Calculated properties

Crystal, Space group, System, Theory, Result
α-alumina, "R-3c, #167", "Y_Al–La_Al pair, +2 charge state, S = 1, near-C1 symmetry", DD-PBE0 on HSE06 geometries, integrated spin density summed over all Al sites -0.03 electrons; integrated spin density summed over all La sites 0.04 electrons; integrated spin density summed over all O sites 2.00 electrons; integrated spin density summed over all Y sites -0.01 electrons
AlN (aluminum nitride), -, "Zn_Al–Be_Al pair, Q = -1, S = 1/2, point group ~Cs", DD-PBE0 on HSE06 geometries, integrated spin density summed over all Al sites 0.01 electrons; integrated spin density summed over all Be sites -0.01 electrons; integrated spin density summed over all N sites 0.95 electrons; integrated spin density summed over all Zn sites 0.05 electrons